Relaxed structures from a DFT study of a Si vacancy near the interface of SiO2 on relaxed Si0.75Ge0.25(001)

They can include metastable forms and reference structures, such as a clean host or a free molecule. Learned potentials proposed many of the starting structures, and made any amorphous part.

A periodic cell (Ge24H4O72Si111, charge -2), relaxed in r2SCAN:
211
Lattice="10.9898 0 0 0 10.9898 0 0.0872 0.6446 30.3031" pbc="T T T"
H 2.711 8.351 0.044
O 10.597 5.277 0.141
O 10.904 0.388 0.286
O 5.267 9.121 0.433
O 3.484 10.949 0.385
Ge 6.578 1.212 0.55
Ge 1.711 7.328 0.568
Si 4.678 4.714 0.7
Si 6.557 6.27 0.73
Si 0.946 1.55 0.822
Si 9.854 10.209 0.776
Si 9.484 4.373 0.907
Si 5.751 8.232 1.736
Si 2.712 0.404 1.806
Si 5.563 2.912 1.944
Si 2.86 5.698 1.894
Si 0.084 8.509 1.932
Si 8.186 0.21 2.046
Si 10.809 2.971 2.189
Si 8.18 5.662 2.274
Si 4.191 7.103 3.243
Si 1.508 9.834 3.248
Si 4.119 1.612 3.275
Si 1.423 4.34 3.276
Si 9.661 7.154 3.331
Si 6.919 9.674 3.278
Si 9.502 1.556 3.484
Si 6.896 4.159 3.482
Ge 5.477 0.118 4.616
Si 2.831 8.456 4.649
Ge 0.028 0.142 4.681
Si 2.768 2.966 4.672
Ge 5.473 5.647 4.702
Ge 0.027 5.7 4.681
Si 8.307 8.455 4.735
Si 8.245 2.906 4.893
Ge 1.401 1.58 6.081
Si 4.093 4.295 6.117
Si 9.65 4.318 6.135
Ge 6.917 7.048 6.094
Ge 1.433 7.098 6.08
Si 4.13 9.784 6.088
Si 9.64 9.792 6.136
Ge 6.838 1.491 6.152
Si 2.774 0.164 7.46
Si 5.458 2.92 7.49
Si 11.001 2.937 7.481
Si 2.756 5.67 7.484
Si 8.279 5.668 7.495
Si 0.021 8.436 7.487
Si 5.505 8.436 7.459
Si 8.268 11.142 7.514
Si 4.095 1.549 8.842
Si 9.622 1.569 8.843
Si 1.394 4.276 8.831
Si 6.895 4.269 8.819
Si 4.129 7.064 8.815
Si 9.628 7.065 8.835
Si 1.411 9.788 8.841
Si 6.876 9.777 8.844
Si 2.751 2.917 10.208
Si 8.263 2.934 10.209
Ge 5.487 5.649 10.19
Ge 10.964 5.618 10.197
Si 2.783 8.419 10.209
Si 8.268 8.447 10.185
Ge 5.473 11.157 10.235
Ge 11.006 11.164 10.229
Ge 6.909 1.568 11.642
Si 4.108 4.257 11.584
Si 9.606 4.255 11.629
Ge 1.411 6.995 11.583
Ge 6.895 7.074 11.577
Si 4.084 9.779 11.643
Si 9.59 9.791 11.592
Ge 1.387 1.602 11.682
Si 8.246 5.662 12.945
Si 10.956 8.366 12.875
Si 5.484 2.97 12.991
Si 2.753 5.56 12.992
Si 5.506 8.435 12.969
Si 8.34 11.216 13.015
Si 10.908 2.907 13.077
Si 2.725 11.134 13.055
Si 4.148 6.974 14.244
Si 4.169 1.557 14.349
Si 6.859 4.379 14.34
Si 9.617 7.015 14.279
Si 1.284 9.658 14.268
Si 6.982 9.757 14.284
Si 1.379 4.218 14.434
Si 9.766 1.413 14.506
Si 8.319 2.979 15.511
Si 2.754 8.316 15.508
Si 8.54 8.597 15.637
Ge 5.661 11.161 15.689
Si 2.644 2.677 15.793
Ge 0.057 5.776 15.788
Ge 5.523 5.81 15.768
Ge 10.835 9.861 16.426
Ge 3.729 10.078 16.717
Si 1.011 7.73 16.941
Si 1.758 0.491 17.031
Si 7.115 1.658 16.973
Si 4.112 4.208 16.973
Si 7.028 7.359 17.049
Ge 9.729 4.14 17.091
H 10.749 3.1 17.572
O 8.287 1.172 18.03
O 3.238 5.087 18.113
O 7.595 6.202 18.052
O 6.375 8.434 18.131
H 3.963 9.577 18.136
O 9.976 10.099 18.118
Si 5.419 2.662 18.174
O 4.38 1.464 18.639
O 1.139 7.559 18.604
O 1.904 0.539 18.721
Si 8.752 5.419 18.852
Si 8.997 11.033 18.94
O 2.296 2.946 19.349
O 0.867 5.064 19.321
Si 2.98 1.5 19.434
Si 2.378 4.527 19.359
O 9.772 6.553 19.454
O 5.94 3.252 19.605
Si 0.382 6.576 19.631
Si 6.611 9.087 19.587
O 7.736 10.224 19.604
O 9.806 0.774 20.187
O 8.054 4.722 20.16
O 5.179 9.663 20.153
Si 6.592 4.256 20.655
O 7.07 7.987 20.717
O 3.017 4.964 20.777
O 5.583 5.506 20.841
O 3.837 7.462 20.799
O 3.285 1.194 20.997
O 0.789 6.895 21.17
Si 4.128 5.967 21.335
Si 4.299 8.927 21.304
Si 10.366 11.356 21.634
O 2.985 9.732 21.767
O 0.962 0.548 21.92
O 10.081 9.779 21.855
O 6.733 3.469 22.061
Si 2.543 11.263 22.084
Si 6.809 8.062 22.31
O 5.328 8.694 22.564
Si 0.437 6.649 22.715
O 9.568 1.185 22.789
O 6.948 6.586 22.936
O 4.033 5.928 22.953
O 10.937 5.158 23.137
O 10.109 7.497 23.064
O 7.886 8.995 23.063
Si 9.495 8.968 23.103
O 3.043 0.589 23.596
Si 6.375 3.125 23.584
O 1.731 7.013 23.636
O 5.041 2.244 23.744
Si 9.115 1.861 24.174
O 7.557 2.22 24.18
Si 3.105 6.36 24.201
O 9.975 3.185 24.435
O 6.217 4.516 24.414
Si 7.072 5.893 24.383
Si 10.068 4.78 24.452
O 9.942 9.536 24.521
Si 3.98 1.408 24.62
O 8.617 5.482 24.578
O 2.812 5.052 25.099
O 3.898 7.423 25.133
O 9.331 0.897 25.45
O 3.05 2.464 25.413
O 6.5 6.947 25.491
O 4.698 11.462 25.748
O 10.861 5.22 25.788
Si 10.068 10.501 25.765
O 0.662 10.726 25.997
Si 3.173 3.889 26.144
Si 5.134 7.531 26.178
O 5.236 9.072 26.674
O 4.622 4.082 26.836
Si 4.503 10.479 27.033
O 9.416 9.825 27.089
O 2.913 10.263 27.253
O 2.175 3.912 27.394
Si 10.59 5.143 27.369
Si 1.444 10.883 27.398
O 4.866 6.618 27.491
O 9.092 5.659 27.72
O 1.41 1.445 27.788
O 10.733 3.615 27.942
Si 5.146 5.095 27.98
O 6.714 4.731 28.107
O 0.681 6.147 28.056
Si 1.206 2.966 28.25
O 5.051 11.087 28.45
Si 10.063 9.545 28.541
O 0.631 10.031 28.509
Si 7.954 5.445 28.845
O 10.096 7.998 28.953
O 4.436 4.925 29.427
Si 0.308 6.986 29.398
O 7.381 6.823 29.519
H 7.365 2.389 29.612
O 9.241 10.344 29.675
O 1.559 3.04 29.817
O 8.555 4.481 30.018
Si 5.048 11.222 30.093

A periodic cell (Ge24H4O72Si111, charge -1, net moment 1 μB), relaxed in r2SCAN:
211
Lattice="10.9898 0 0 0 10.9898 0 0.0872 0.6446 30.3031" pbc="T T T"
H 2.722 8.339 0.076
O 10.6 5.268 0.163
O 10.902 0.368 0.306
O 3.488 10.936 0.386
O 5.263 9.103 0.454
Ge 6.593 1.182 0.564
Ge 1.721 7.314 0.592
Si 4.68 4.683 0.705
Si 6.552 6.249 0.741
Si 0.945 1.544 0.803
Si 9.86 10.193 0.822
Si 9.477 4.354 0.902
Si 5.752 8.207 1.749
Si 2.712 0.392 1.801
Si 2.865 5.668 1.904
Si 5.573 2.881 1.951
Si 0.094 8.484 1.959
Si 8.187 0.187 2.08
Si 10.806 2.947 2.186
Si 8.179 5.632 2.283
Si 4.13 1.574 3.28
Si 1.429 4.301 3.278
Si 4.2 7.064 3.258
Si 9.672 7.114 3.343
Si 6.927 9.634 3.296
Si 1.525 9.808 3.26
Si 9.518 1.527 3.499
Si 6.907 4.119 3.491
Ge 5.479 11.061 4.628
Ge 0.04 0.1 4.694
Si 2.777 2.924 4.673
Ge 5.483 5.602 4.71
Ge 0.036 5.652 4.691
Si 2.84 8.415 4.661
Si 8.317 8.409 4.746
Si 8.255 2.865 4.908
Ge 1.42 1.533 6.086
Si 4.111 4.238 6.121
Si 9.668 4.265 6.149
Ge 1.451 7.038 6.09
Ge 6.934 6.993 6.099
Si 4.142 9.73 6.106
Si 9.658 9.736 6.147
Ge 6.853 1.434 6.16
Si 0.032 2.877 7.492
Si 5.474 2.86 7.495
Si 2.779 5.604 7.493
Si 8.29 5.609 7.503
Si 0.032 8.364 7.499
Si 5.523 8.37 7.465
Si 2.779 11.102 7.468
Si 8.281 11.078 7.524
Si 4.113 1.487 8.848
Si 9.64 1.504 8.847
Si 1.425 4.201 8.844
Si 6.912 4.209 8.825
Si 4.16 6.989 8.823
Si 1.418 9.723 8.84
Si 9.641 6.987 8.854
Si 6.899 9.699 8.852
Si 2.776 2.84 10.233
Si 8.29 2.876 10.206
Ge 10.998 5.542 10.206
Ge 5.508 5.567 10.217
Si 8.266 8.349 10.207
Si 2.813 8.365 10.184
Ge 5.491 11.084 10.225
Ge 10.991 11.071 10.235
Ge 1.448 6.95 11.548
Ge 6.902 1.528 11.608
Si 4.137 4.176 11.62
Si 9.643 4.176 11.643
Ge 6.926 6.966 11.631
Si 4.13 9.692 11.633
Si 9.578 9.691 11.616
Ge 1.427 1.452 11.664
Si 10.984 8.271 12.869
Si 11.007 2.817 13.032
Si 5.502 2.861 13.028
Si 2.768 5.536 12.962
Si 8.316 5.572 13.004
Si 5.512 8.345 12.99
Si 8.216 11.084 12.985
Si 2.797 11.025 13.053
Si 4.112 6.951 14.28
Si 9.685 6.968 14.341
Si 1.308 9.575 14.254
Si 9.595 1.434 14.36
Si 4.154 1.482 14.395
Si 1.458 4.149 14.354
Si 6.887 4.279 14.366
Si 6.877 9.692 14.38
Si 2.656 8.201 15.629
Si 8.616 8.645 15.626
Ge 10.629 10.632 15.636
Si 2.65 2.67 15.745
Si 8.227 2.846 15.676
Ge 5.603 5.818 15.734
Ge 0.051 5.534 15.753
Ge 5.462 11.032 15.867
Si 4.539 3.811 16.502
Si 7.096 7.362 17.027
Ge 3.399 9.907 17.042
Si 7.15 1.388 17.138
Si 1.565 6.748 17.145
Ge 9.732 4 17.154
H 10.723 2.962 17.69
Si 1.011 10.821 17.705
O 8.498 0.797 17.941
O 2.612 5.655 17.867
O 7.603 6.115 17.945
O 6.457 8.396 18.148
Si 5.429 2.483 18.225
H 3.853 9.27 18.359
O 0.853 7.447 18.494
O 4.239 1.382 18.581
O 10.657 10.243 18.559
Si 8.684 5.328 18.84
O 1.606 0.819 18.891
O 2.465 3.227 18.983
Si 9.278 10.934 19.076
Si 2.238 4.773 19.189
Si 2.861 1.722 19.35
O 0.674 5.035 19.504
O 9.574 6.505 19.56
Si 6.808 9.008 19.598
O 8.163 9.872 19.571
O 5.702 3.196 19.67
Si 0.18 6.574 19.699
O 7.933 4.544 20.047
O 5.47 9.8 20.128
O 9.738 0.874 20.348
O 3.031 5.22 20.507
Si 6.476 4.202 20.645
O 3.966 7.641 20.69
O 5.585 5.537 20.804
O 7.077 7.898 20.76
O 3.125 1.574 20.951
Si 4.144 6.117 21.213
O 0.663 7.027 21.179
Si 4.442 9.108 21.198
O 3.143 10.005 21.494
Si 10.387 11.423 21.762
O 10.12 9.839 21.943
O 0.985 0.602 21.953
Si 2.588 11.452 21.996
O 6.677 3.48 22.073
Si 6.79 8.094 22.342
O 5.34 8.814 22.537
Si 0.399 6.723 22.744
O 3.958 6.003 22.817
O 9.62 1.226 22.937
O 6.877 6.643 23.01
O 7.871 9.055 23.036
O 10.904 5.22 23.127
O 10.095 7.567 23.178
Si 9.47 9.034 23.166
O 3.109 0.634 23.518
Si 6.382 3.168 23.619
O 1.722 7.058 23.625
O 5.098 2.232 23.796
Si 3.109 6.379 24.14
O 7.614 2.349 24.232
Si 9.156 1.942 24.297
O 6.165 4.562 24.426
Si 7.05 5.919 24.434
O 10.055 3.245 24.524
Si 10.073 4.843 24.472
Si 3.993 1.411 24.623
O 8.591 5.477 24.574
O 9.803 9.63 24.593
O 2.845 5.049 25.021
O 3.94 7.407 25.077
O 3.042 2.469 25.384
O 9.331 0.993 25.589
O 6.518 6.953 25.573
O 10.861 5.348 25.787
O 4.659 11.443 25.758
Si 10.017 10.556 25.85
O 0.628 10.7 26.029
Si 3.169 3.901 26.105
Si 5.114 7.522 26.196
O 5.194 9.06 26.693
O 4.607 4.075 26.826
Si 4.475 10.47 27.053
O 9.373 9.857 27.161
O 2.154 3.93 27.344
O 2.887 10.266 27.29
Si 10.588 5.191 27.365
Si 1.418 10.888 27.424
O 4.801 6.603 27.493
O 9.086 5.692 27.721
O 1.383 1.462 27.762
O 10.721 3.648 27.899
Si 5.126 5.084 27.977
O 6.704 4.751 28.089
O 0.689 6.162 28.082
Si 1.188 2.987 28.214
O 5.05 11.073 28.46
Si 10.046 9.55 28.594
O 0.608 10.055 28.552
Si 7.945 5.453 28.837
O 10.098 7.999 28.988
O 4.438 4.894 29.432
Si 0.309 6.986 29.428
O 7.37 6.822 29.53
H 7.395 2.363 29.636
O 9.22 10.321 29.742
O 1.529 3.041 29.79
O 8.553 4.481 30.002
Si 5.053 11.202 30.102

A periodic cell (Ge24H4O72Si111, charge -1, net moment 1 μB), relaxed in r2SCAN:
211
Lattice="10.9898 0 0 0 10.9898 0 0.0872 0.6446 30.3031" pbc="T T T"
H 2.694 8.305 0.042
O 10.531 5.293 0.137
O 10.9 0.381 0.285
O 5.257 9.084 0.444
O 3.472 10.909 0.405
Ge 6.563 1.176 0.566
Ge 1.683 7.285 0.551
Si 4.661 4.676 0.703
Si 6.55 6.224 0.728
Si 0.942 1.54 0.836
Si 9.852 10.189 0.752
Si 9.469 4.343 0.917
Si 5.744 8.19 1.74
Si 2.696 0.372 1.819
Si 2.841 5.666 1.895
Si 0.068 8.479 1.923
Si 8.181 0.171 2.046
Si 5.546 2.877 1.956
Si 10.798 2.948 2.208
Si 8.159 5.62 2.292
Si 4.106 1.575 3.29
Si 1.416 4.309 3.293
Si 4.176 7.065 3.251
Si 9.647 7.12 3.333
Si 6.914 9.634 3.284
Si 1.49 9.797 3.256
Si 9.491 1.52 3.493
Si 6.875 4.119 3.5
Ge 5.467 11.067 4.626
Ge 0.015 0.103 4.7
Si 2.757 2.929 4.69
Ge 5.453 5.609 4.718
Ge 11.002 5.666 4.692
Si 2.816 8.421 4.66
Si 8.293 8.411 4.746
Si 8.23 2.864 4.907
Ge 1.393 1.543 6.105
Si 4.081 4.255 6.14
Si 9.638 4.278 6.149
Ge 6.901 7.005 6.113
Ge 1.417 7.059 6.095
Si 4.117 9.746 6.104
Ge 6.826 1.447 6.167
Si 9.626 9.742 6.152
Si 5.45 2.877 7.508
Si 10.991 2.901 7.505
Si 2.74 5.633 7.502
Si 8.264 5.62 7.517
Si 5.488 8.394 7.479
Si 10.993 8.385 7.514
Si 2.764 11.116 7.487
Si 8.251 11.089 7.529
Si 9.614 1.512 8.849
Si 6.883 4.22 8.847
Si 4.108 7.024 8.838
Si 4.091 1.516 8.873
Si 1.381 4.248 8.862
Si 9.605 7.013 8.872
Si 1.395 9.741 8.86
Si 6.859 9.73 8.869
Si 2.748 2.896 10.233
Si 8.261 2.863 10.22
Ge 5.472 5.61 10.207
Si 2.763 8.382 10.238
Si 8.235 8.391 10.222
Ge 10.982 11.106 10.249
Ge 10.956 5.585 10.251
Ge 5.459 11.109 10.269
Si 4.101 4.239 11.62
Si 9.584 4.185 11.647
Ge 1.384 6.991 11.642
Ge 6.856 7.024 11.621
Si 9.576 9.724 11.626
Ge 1.397 1.535 11.672
Ge 6.909 1.514 11.673
Si 4.07 9.736 11.676
Si 8.231 5.596 12.95
Si 5.492 2.929 12.999
Si 2.746 5.565 13.025
Si 10.902 8.325 12.971
Si 5.469 8.399 13.024
Si 10.972 2.874 13.069
Si 2.715 11.101 13.084
Si 8.262 11.067 13.064
Si 9.564 6.915 14.325
Si 4.046 7.03 14.328
Si 4.209 1.51 14.357
Si 9.591 1.502 14.437
Si 1.394 4.199 14.443
Si 6.829 4.351 14.354
Si 6.971 9.607 14.417
Si 1.199 9.697 14.353
Si 8.241 2.991 15.65
Si 2.598 8.351 15.651
Ge 5.643 11.086 15.741
Si 2.793 2.792 15.765
Ge 11.02 5.678 15.797
Ge 5.481 5.809 15.751
Si 8.497 8.386 15.773
Ge 10.944 11.131 15.96
Ge 3.681 10.099 16.813
Si 0.706 7.735 16.908
Si 1.994 0.836 16.977
Si 7.002 1.633 17.041
Si 4.13 4.309 17.001
Si 6.967 7.182 17.093
Ge 9.759 4.08 17.171
O 10.065 10.621 17.517
H 10.761 3.002 17.611
O 3.21 5.246 18.044
O 7.527 5.971 18.046
O 8.07 1.218 18.234
Si 5.35 2.725 18.207
O 6.311 8.206 18.219
H 3.889 9.689 18.266
O 1.819 0.791 18.65
O 0.872 7.741 18.58
O 4.304 1.543 18.684
Si 9.094 11.052 18.717
Si 8.731 5.338 18.91
O 8.097 9.865 19.228
O 2.306 3.148 19.341
Si 2.37 4.727 19.322
O 0.849 5.225 19.261
Si 2.9 1.676 19.467
O 9.661 6.551 19.491
O 5.939 3.263 19.617
Si 0.269 6.685 19.644
Si 6.797 8.983 19.552
O 9.932 0.595 20.034
O 5.465 9.758 20.144
O 8.082 4.638 20.232
Si 6.581 4.255 20.681
O 3.009 5.193 20.722
O 5.62 5.547 20.795
O 4.014 7.596 20.756
O 7.234 8.017 20.805
O 3.147 1.379 21.031
O 0.729 6.982 21.169
Si 4.198 6.09 21.304
Si 4.494 9.057 21.258
Si 10.362 11.241 21.548
O 3.163 9.869 21.64
O 10.025 9.681 21.799
O 0.945 11.396 21.909
O 6.639 3.473 22.081
Si 2.546 11.301 22.075
Si 6.891 8.094 22.387
O 9.517 1.125 22.634
O 5.437 8.803 22.573
Si 0.47 6.657 22.727
O 4.093 5.994 22.918
O 6.935 6.597 22.974
O 11 5.153 23.12
O 10.143 7.468 23.153
Si 9.562 8.95 23.15
O 7.954 8.973 23.227
O 3.017 0.59 23.597
Si 6.349 3.109 23.61
O 1.788 7.02 23.608
O 5.013 2.242 23.797
Si 9.107 1.818 24.036
O 7.549 2.172 24.105
O 9.974 3.145 24.244
Si 3.158 6.361 24.184
Si 10.091 4.73 24.399
Si 7.1 5.873 24.406
O 6.243 4.497 24.451
O 8.649 5.45 24.541
O 10.171 9.594 24.471
Si 3.947 1.391 24.651
O 2.855 5.031 25.052
O 3.948 7.401 25.141
O 9.35 0.89 25.332
O 3.011 2.444 25.439
O 6.547 6.914 25.536
Si 10.15 10.556 25.732
O 10.857 5.082 25.778
O 4.664 11.43 25.763
O 0.711 10.875 26.041
Si 3.168 3.884 26.138
Si 5.172 7.504 26.204
O 5.272 9.047 26.694
O 4.618 4.061 26.831
O 9.468 9.86 27.032
Si 4.509 10.438 27.05
O 2.925 10.183 27.274
O 2.176 3.932 27.396
Si 10.581 5.045 27.362
Si 1.498 10.895 27.446
O 4.883 6.589 27.511
O 9.082 5.556 27.716
O 1.583 1.434 27.909
O 10.758 3.526 27.953
Si 5.138 5.058 27.99
O 0.648 6.078 28.049
O 6.699 4.669 28.135
Si 1.261 2.959 28.288
Si 10.077 9.547 28.497
O 0.642 10.034 28.513
O 5.046 11.062 28.465
Si 7.951 5.375 28.855
O 10.098 7.988 28.869
O 4.415 4.888 29.432
Si 0.272 6.956 29.364
O 7.394 6.764 29.528
H 7.345 2.353 29.626
O 9.25 10.325 29.645
O 1.565 3.08 29.866
O 8.55 4.42 30.038
Si 5.036 11.187 30.107

A periodic cell (Ge24H4O72Si111), relaxed in r2SCAN:
211
Lattice="10.9898 0 0 0 10.9898 0 0.0872 0.6446 30.3031" pbc="T T T"
H 2.615 8.354 0.046
O 10.303 5.531 0.095
O 10.832 0.35 0.324
O 3.448 10.906 0.43
Ge 1.592 7.322 0.512
O 5.238 9.092 0.465
Ge 6.525 1.19 0.571
Si 4.616 4.701 0.688
Si 6.519 6.238 0.727
Si 0.914 1.511 0.754
Si 9.798 10.167 0.828
Si 9.415 4.426 0.893
Si 2.655 0.388 1.823
Si 5.724 8.202 1.757
Si 2.79 5.712 1.866
Si 5.5 2.899 1.954
Si 0.033 8.482 1.974
Si 8.135 0.204 2.074
Si 10.812 3.006 2.101
Si 8.103 5.636 2.323
Si 4.133 7.093 3.248
Si 4.064 1.599 3.3
Si 1.391 4.339 3.275
Si 6.877 9.66 3.31
Si 1.46 9.822 3.279
Si 9.49 1.593 3.443
Si 9.598 7.136 3.369
Si 6.819 4.136 3.518
Ge 5.43 0.103 4.642
Ge 10.973 0.16 4.694
Si 2.725 2.966 4.699
Ge 5.403 5.639 4.73
Ge 10.967 5.675 4.699
Si 2.791 8.449 4.676
Si 8.26 8.455 4.781
Si 8.217 2.895 4.898
Ge 1.362 1.581 6.122
Ge 6.867 7.03 6.126
Ge 1.378 7.085 6.093
Si 4.094 9.77 6.126
Ge 6.813 1.475 6.167
Si 4.042 4.29 6.165
Si 9.611 4.298 6.17
Si 9.595 9.814 6.174
Si 5.439 2.908 7.512
Si 10.965 2.933 7.544
Si 8.238 5.649 7.532
Si 2.69 5.673 7.522
Si 5.473 8.422 7.503
Si 10.958 8.423 7.51
Si 2.738 11.145 7.497
Si 8.233 0.173 7.583
Si 4.074 7.056 8.845
Si 4.076 1.548 8.873
Si 9.591 1.596 8.948
Si 6.873 4.241 8.869
Si 1.337 4.294 8.904
Si 9.579 7.049 8.884
Si 1.359 9.769 8.86
Si 6.86 9.757 8.893
Si 2.726 2.926 10.235
Ge 5.422 5.605 10.187
Si 2.726 8.418 10.237
Ge 10.909 5.642 10.309
Si 8.222 8.404 10.26
Ge 10.963 11.114 10.284
Ge 5.463 11.15 10.264
Si 8.265 3.005 10.357
Si 4.1 4.226 11.636
Ge 6.77 7.033 11.587
Si 4.011 9.815 11.637
Ge 6.923 1.528 11.691
Ge 1.354 1.596 11.671
Ge 1.393 7.004 11.67
Si 9.597 9.7 11.686
Si 9.53 4.423 11.877
Si 5.365 8.412 12.921
Si 5.502 2.91 13.019
Si 2.737 5.542 13.03
Si 10.939 2.919 13.103
Si 0.045 8.401 13.054
Si 8.284 11.066 13.074
Si 2.759 11.228 13.07
Si 8.026 5.857 13.236
Si 4.044 7.014 14.299
Si 6.931 9.526 14.265
Si 1.342 9.823 14.324
Si 4.294 1.478 14.397
Si 6.755 4.304 14.433
Si 9.595 1.509 14.471
Si 1.483 4.089 14.455
Si 8.092 7.582 15.04
Si 10.354 7.542 15.155
Si 2.71 8.419 15.595
Si 8.223 2.96 15.711
Ge 5.709 10.968 15.748
Si 2.862 2.71 15.824
Ge 5.297 5.676 15.786
Ge 0.21 5.422 15.938
Ge 11.014 11.158 15.965
Si 0.992 7.474 16.847
Ge 3.756 10.074 16.888
Si 2.052 0.795 17.035
Si 6.893 6.923 16.991
Si 7.019 1.509 17.056
Si 4.085 4.231 17.155
Ge 9.772 3.959 17.273
O 10.071 10.435 17.389
H 10.704 2.833 17.744
O 7.501 5.784 17.984
O 6.544 8.153 18.023
O 8.122 1.039 18.192
O 3.183 5.153 18.217
Si 5.419 2.654 18.278
H 3.984 9.617 18.322
O 0.861 7.806 18.473
O 1.846 0.773 18.691
Si 9.196 10.91 18.666
O 4.282 1.634 18.884
Si 8.743 5.326 18.92
O 8.277 9.693 19.236
O 9.625 6.648 19.299
O 0.81 5.344 19.41
O 2.119 3.138 19.483
O 6.324 3.1 19.54
Si 2.28 4.718 19.488
Si 6.966 8.796 19.459
Si 2.827 1.706 19.576
Si 0.21 6.833 19.604
O 10.095 0.503 19.926
O 5.634 9.56 20.044
O 8.15 4.745 20.319
O 7.316 7.712 20.641
Si 6.69 4.146 20.693
O 5.525 5.263 20.679
O 4.138 7.464 20.804
O 2.916 5.174 20.89
O 3.023 1.369 21.131
O 0.519 7.341 21.107
Si 4.698 8.925 21.23
Si 4.243 5.946 21.361
Si 10.453 11.243 21.493
O 3.442 9.834 21.619
O 9.611 9.929 21.884
O 1.025 10.933 21.856
O 6.744 3.349 22.075
Si 2.615 11.138 22.098
Si 7.024 7.721 22.239
O 9.967 1.421 22.511
O 5.702 8.647 22.489
Si 0.591 7.073 22.707
O 6.847 6.226 22.82
O 4.283 5.83 22.979
O 10.84 5.705 23.118
O 8.205 8.255 23.156
O 2.083 7.047 23.284
Si 9.521 9.126 23.266
O 10.857 8.275 23.486
Si 6.547 2.906 23.604
O 3.062 11.478 23.617
O 5.195 2.053 23.776
Si 9.381 2.022 23.901
O 9.797 3.558 23.905
O 7.769 1.918 23.975
Si 3.25 6.333 24.123
Si 10.039 5.062 24.363
Si 7.073 5.781 24.373
O 6.527 4.257 24.517
Si 4.019 1.342 24.617
O 9.334 10.029 24.563
O 8.653 5.818 24.653
O 2.791 5.068 25.009
O 3.889 7.429 25.122
O 9.954 1.37 25.278
O 3.105 2.495 25.272
O 6.394 6.833 25.404
Si 10.074 10.813 25.738
O 10.845 5.128 25.758
O 4.659 11.437 25.81
O 0.661 10.461 25.909
Si 3.155 3.895 26.056
Si 5.122 7.503 26.171
O 5.274 9.041 26.663
O 4.578 4.123 26.788
Si 4.491 10.411 27.058
O 9.371 10.361 27.137
O 2.904 10.13 27.24
O 2.124 3.867 27.28
Si 10.54 5.048 27.34
Si 1.446 10.786 27.297
O 1.414 1.39 27.509
O 4.86 6.623 27.506
O 9.04 5.555 27.701
O 10.699 3.513 27.885
Si 5.095 5.087 27.977
Si 1.186 2.862 28.11
O 6.651 4.687 28.137
O 0.603 6.044 28.084
Si 10.027 9.7 28.471
O 0.61 10.129 28.516
O 4.998 11.028 28.483
O 10.08 8.091 28.574
Si 7.912 5.388 28.847
Si 0.159 7.059 29.273
O 4.366 4.912 29.417
O 7.367 6.78 29.53
H 7.317 2.368 29.638
O 1.556 2.854 29.681
O 9.207 10.254 29.743
O 8.511 4.438 30.037
Si 5.005 11.186 30.12
